First-principles data

rev-vdW-DF2//r2SCAN+rVV10 run on a-TiO2 with a surface OH coverage of 4.1 per nm², reaction O-H* + HfCl4 → O-HfCl3* + HCl at a full inhibitor layer of acetylacetone (enol) (bound by Hacac + OH* → C5H7O2* + H2O; 2.0 per nm²), less one molecule per cell,, lateral cell area: 1.46 nm² (remark: not checked against measurements; one patch of a glass that a learned potential made) finished: transition-state energy (relative to the separated reactants) = -0.63 eV, activation barrier (from the adsorbed state) = 0.72 eV, shift of the transition-state energy by the inhibitor (inhibited less uninhibited surface, each at its best site) = 0.54 eV, reaction energy (from the separated reactants to the adsorbed products) = -1.20 eV, reaction energy (from the separated reactants to the separated products) = -0.84 eV
r2SCAN+rVV10//rev-vdW-DF2 run on Mo(111) with adsorbed AlF (remark: the same calculation in rev-vdW-DF2 missed its lab check) finished: adsorption energy (negative if bound) = -3.73 eV, formation energy (against Al(s), HF(g) and H2(g)) = -3.28 eV
optB88-vdW//rev-vdW-DF2 run on the reaction CH2NCCH* → CHCNCH* + H* on Ru(10-11) (remark: not checked against measurements) finished: reaction energy (each species adsorbed separately) = 0.18 eV
r2SCAN+rVV10 run on a-SiO2 with a surface OH coverage of 4.1 per nm², reaction O-H* + Hf(NMe2)4 → O-Hf(NMe2)3* + HNMe2 (Hf(NMe2)4 = tetrakis(dimethylamido)hafnium) at a full inhibitor layer of benzotriazole (bound by benzotriazole + OH* → C6H4N3* + H2O; 2.1 per nm²), less one molecule per cell,, lateral cell area: 1.45 nm² (remark: one patch of a glass that a learned potential made; the reference layer relaxed to a lower form; the slab has a lower form) finished: reacting H-N distance at the transition state = 2.25 Å, reacting Hf-O distance at the transition state = 2.34 Å, reacting O-H distance at the transition state (shortest of 3) = 0.98 Å, reacting O-H distance at the transition state (longest of 3) = 1.68 Å, reacting Hf-N distance at the transition state = 2.14 Å
r2SCAN+rVV10//rev-vdW-DF2 run on adsorbate layer of NO on Mo5Si3(110) with Si termination, simulation cell of 1.01 nm² in the surface plane (remark: not checked against measurements; at best metastable in rev-vdW-DF2; lies above a mixture of thinner and denser layers in rev-vdW-DF2) finished: mean adsorption energy per adsorbate (negative if bound) (8.0 per nm²) = -1.94 eV
DFT-r2SCAN run on c-Si (Fd-3m) at a substitutional Al doping level of 3.9×10²⁰ cm⁻³ (atomic fraction 0.781%), periodically repeated neutral dopants, lattice constants fixed at the undoped r2SCAN values (remark: not checked against measurements) finished: calculated change in the band gap from the dopants' lattice strain alone = 0.004 eV
r2SCAN+rVV10//PBE0-D3(BJ) run on gas-phase reaction Al(N(CH3)2)2F → Al(N(CH3)2)(CH3N)F + CH3 (remark: not checked against measurements) finished: reaction enthalpy at 298 K = 330.7 kJ/mol
r2SCAN+rVV10 run on non-polar orthorhombic (Pbcn) HfO2 with Ba on 9.38% of the cation sites and compensating vacancies on 4.69% of the O sites, stress-free, one quasi-random Hf29Ba3O61 cell finished: volume per cation site = 35.58 Å³
PBEsol ΔSCF on r2SCAN+rVV10 geometries run on 0.25 ML O(fcc)/Ir(111)-(2×2), C atom (in C6H15O3Si; bonded to 2 H, O and C; C-O 1.45 Å, C-C 1.51 Å) of reacted Si(OEt)4 (split into C6H15O3Si (on Ir and O) and C2H5O (on Ir)), surface coverage 0.98 nm⁻² (remark: not checked against measurements; other products may be lower) finished: core-level C 1s binding-energy shift (relative to C bonded to 2 H, O and C in gaseous Si(OEt)4, after adding the adsorbate-free surface's work function) = -0.51 eV
BEEF-vdW on rev-vdW-DF2 geometries run on bare monoclinic ZrO2(-111), ordered monolayer of the phosphonic acid C8H19O3P (R-PO(OH)2 → RPO3H* + H*, R = octyl, H* on a surface anion), 4.51 molecules per nm², 2 per cell (remark: not checked against measurements; a proton has passed between the heads, so the equation gives their average form) finished: reaction energy per molecule (from the uncoated surface and the gas, negative if favourable) = -2.35 eV
transition-state theory on r2SCAN-D4//PBE0-D3(BJ) run on gas-phase reaction NiI2 + NH3 → NiI(NH2) + HI (remark: not checked against measurements; the saddle lies below the separated products; the barrier from the reactants' complex may be much higher) finished: log10 of the rate per molecule in s⁻¹ under 100 Pa of the co-reactant (200 °C) = -5.1, log10 of the rate per molecule in s⁻¹ under 100 Pa of the co-reactant (300 °C) = -3.4, log10 of the rate per molecule in s⁻¹ under 100 Pa of the co-reactant (400 °C) = -2.1
DFT-PBEsol run on Ag self-diffusion along the Σ17 (410)[001] symmetric tilt grain boundary in fcc Ag (remark: the same calculation in r2SCAN missed its lab check; may depend on the cell's width) finished: migration barrier of the Ag self-interstitial (along [1-40]) = 0.95 eV
r2SCAN+rVV10 run on Hf single atom on freestanding graphene with a V6 hole (one C6 ring removed) edged by 6 substitutional O atoms, at its adsorption site (remark: this method missed its lab check) finished: distance from the sheet's mid-plane = 0.01 Å
r2SCAN-D4/SMD//B3LYP-D4 run on water attack on Si(GeH3)3–H (molecular model of SiGe) with Si–H bond scission in the aqueous phase, associative reaction in pure water with 3 more waters included explicitly (remark: this method missed its lab check) finished: Gibbs energy of the reactant complex relative to the separated reactants (25 °C) = 21.7 kJ/mol, Gibbs energy of the intermediate relative to the separated reactants (adduct, 25 °C) = 105.0 kJ/mol, Gibbs energy of the second transition state relative to the separated reactants (Si-H breaks and 2 H transfers, 25 °C) = 119.6 kJ/mol, Gibbs energy of the product complex relative to the separated reactants (25 °C) = -28.4 kJ/mol
ωB97M-V/C-PCM//B3LYP-D4 run on the aqueous cleavage of the Mo-O bond of MoO2(OH)-OMoO2OH (a cluster model of MoO3) by Cl⁻, 3 further explicit waters, etchant at 1 mol/L, a path on which the metal first binds the new group (remark: this method missed its lab check; the change with temperature is unreliable; the metal has fewer neighbors than in many solids, so may react far more easily than its film; the metal may hold too few waters; ωB97M-V's barriers on metals are below measured ones; forms with a further bridge, which can be much lower, were left out) finished: log10 of the Eyring rate per bond in s⁻¹ (80 °C, 1 mol/L of etchant) = 7.9
CCSD(T)//ωB97X-D3(BJ) run on protonolysis reaction Al(CH3)3(g) + HCOOH(g) → Al(HCOO)(CH3)2(g) + CH4(g) finished: reaction enthalpy at 298 K = -217.0 kJ/mol
rev-vdW-DF2 run on SiH2(NHtBu)2 adsorbed on bare C54-TiSi2(001), coverage 0.64 per nm², intact (remark: the thin slab distorts; the surface is metastable, as it has a lower form; at best metastable, as a reacted form is lower in r2SCAN+rVV10) finished: shortest bond from adsorbate H to surface Ti = 1.92 Å
r2SCAN+rVV10 run on β-Si3N4(0001) (NH2: 6.0 nm⁻², NH: 6.0 nm⁻²), band of the antisymmetric C-H stretch of CH3 bonded to N (the higher in wavenumber of 2 such; one mode per cell) at the reacting site after the step N-H* + Hf(NEtMe)4 → N-Hf(NEtMe)3* + HNEtMe, lateral cell size 1.5 nm² (remark: not checked against measurements; the product may have lower forms) finished: infrared intensity (per cell, field normal to the surface) = 0.4 km/mol
DFT-PBEsol run on PtBi2 (platinum dibismuthide) (Pbca), relaxed using the r2SCAN functional, a the shortest axis and c the longest (remark: without dispersion, so weakly bound layers or chains may lie too far apart) finished: mean Fermi velocity = 5.23 ×10⁵ m/s
RPBE//rev-vdW-DF2 run on the reaction MoO(NH3)* → MoO* + NH3* on Mo/N-terminated β-Mo2N(001) (remark: this method puts whole depositions too far uphill; the program warned about an electronic state) finished: reaction energy (each species adsorbed separately) = 0.29 eV
scalar-relativistic Hartree-Fock run on gold–mercury neutral-atom pair in isolation, b = 0 trajectory on the lowest electronic state found, as a function of relative translational energy (remark: not checked against measurements) finished: distance of closest approach (at 1 eV) = 2.311 Å, distance of closest approach (at 3 eV) = 2.114 Å, distance of closest approach (at 10 eV) = 1.864 Å, distance of closest approach (at 30 eV) = 1.613 Å, distance of closest approach (at 100 eV) = 1.320 Å, distance of closest approach (at 300 eV) = 1.056 Å
r2SCAN+rVV10 run on bare TiN(100), surface N atom (bonded to 5 Ti, and to Si of the adsorbate; 0.3 Å above the adsorbate-free surface's top heavy atom) beside the adsorbed product of the step SiMe3Cl → SiMe3* + Cl*, coverage 0.86 per nm² (remark: the product may have lower forms) finished: shortest bond length N-Ti = 2.24 Å, longest bond length N-Ti = 2.39 Å, bond length N-Si (to the adsorbate) = 1.76 Å
ωB97M-V/SMD//B3LYP-D4 with no outer waters run on the aqueous equilibrium [Co(H2O)6]²⁺ + C2H3O2⁻ ⇌ [Co(C2H3O2)(H2O)5]⁺ + H2O, ligand, in any protonation state: acetate (remark: this method missed its lab check; the method's mean absolute error on like measurements is 8.1 log units) finished: log10 of the binding constant at 25 °C = 7.4, standard Gibbs energy of reaction at 25 °C = -42.2 kJ/mol
LAK on r2SCAN geometries run on a-InGaO (In:Ga = 3:1), Ga atom (bonded to 4 O; 2.40 Å from the defect) at an O vacancy (charge +2; the missing O was bonded to 2 In and 1 Ga; nearest metals In at 2.1 Å, Ga at 2.4 Å, In at 2.8 Å, In at 3.1 Å and In at 3.5 Å) (remark: such values missed their lab check; a learned potential made the glass; includes a lasting rearrangement of the glass) finished: quadrupole coupling C_Q of ⁷¹Ga = 18.1 MHz
DFT-PBEsol run on Hf0.5Zr0.5O2 (polar orthorhombic Pca2₁) doped with Cd on 9.38% of the cation sublattice and charge-balanced by vacancies on 4.69% of O sites, fully relaxed, one Zr15Hf14Cd3O61 SQS, uniform shift-across (SA) switching path through Pbcm, O passing through the cation planes (remark: the same calculation in r2SCAN+rVV10 missed its lab check; the polar phase is strongly distorted; a more distorted form of the stress-free polar phase is lower; real films switch at far lower fields) finished: intrinsic coercive field from the path's steepest slope (forward) = 19.0 MV/cm, intrinsic coercive field from the path's steepest slope (backward) = 23.2 MV/cm
RPBE//r2SCAN+rVV10 run on hydroxylated monoclinic HfO2(001) with 7.6 μ-OH per nm², after adsorbing 7.6 HCl/nm², removal of one surface atom as HfCl4(g), lateral cell area of 1.05 nm² (remark: not checked against measurements; an upper bound) finished: removal energy (at the easiest site found, with any ligands taken from the surface) = 0.54 eV
ωB97M-V//ωB97X-D3(BJ) run on gas-phase dissociation SnCl3(dmae)⁻ → SnCl3 + dmae⁻, dmae: 2-dimethylaminoethoxo (remark: not checked against measurements) finished: dissociation energy at 0 K = 3.77 eV
one-shot HSE06 on r2SCAN+rVV10 orbitals and geometries run on unsupported (001) nanosheet comprising 6 cationic layers of orthorhombic Pca21-ZrO2, polar axis c, 1×2 cell, with 2 × (OH⁻ added on the positive face and H⁺ added on the negative face), doped with 1 Ti for Zr per 53 Å² cell, dopants in the middle layers (remark: not checked against measurements) finished: solution energy (taking up rutile TiO2 and giving off monoclinic ZrO2) = 0.343 eV per Ti
HSE06 on r2SCAN+rVV10 geometries run on a free-standing (001) film of 6 cation layers cut from tetragonal (P42/nmc) Hf0.5Zr0.5O2, indexed on a 3.6 × 3.6 × 5.2 Å cell, Hf and Zr in alternate planes, with 2 H2O taken up on each face per 26 Å² cell (remark: this method missed its lab check; it may have no barrier to the lower form; sensitive to the arrangement of H; only metastable; the k-mesh can miss a band edge) finished: ionisation energy (from the bulk band edge, mean of both faces) = 7.29 eV
r2SCAN with semicore states run on amorphous InGaZnO4 of low density (5.53 g/cm³), Ga atom (bonded to 4 O at 1.80 to 1.89 Å), defect-free, quenched sample 7 (remark: such values missed their lab check; a learned potential made the glass) finished: quadrupole coupling C_Q of ⁷¹Ga = 20.7 MHz
HSE06 on r2SCAN geometries (VASP) run on SiC (silicon carbide) (P63mc), one P atom in place of Si at a (4,4) stacking fault (quadruple Shockley type) on the (0001) plane, 4H, Zhdanov sequence running toward the Si face, q = +1, with respect to the same defect at the bulk cubic site on the polar fault's low-energy side (remark: not checked against measurements; uncertain by about 0.01 eV from the potential step across the fault) finished: site energy (0.9 Å from the fault's middle towards the anion face, in hexagonal stacking) = 0.174 eV, site energy (1.6 Å from the fault's middle towards the cation face, in cubic stacking) = 0.123 eV, site energy (3.5 Å from the fault's middle towards the anion face, in cubic stacking) = 0.099 eV
DFT-r2SCAN run on In2O3 in the amorphous state, O atom (bonded to 4 In; 3.89 Å from the defect) at interstitial H (charge +1; as a hydroxyl; nearest metals In at 2.6 Å, In at 2.6 Å, In at 2.7 Å, In at 3.1 Å and In at 3.3 Å) (remark: such values missed their lab check; a learned potential made the glass) finished: quadrupole coupling C_Q of ¹⁷O = -1.94 MHz, field-gradient asymmetry η = 0.85